DFT results

r²SCAN+D4 predicts that S12Ta7 [#12] has a G-modulus of 35 GPa and a modulus of elasticity of 90 GPa.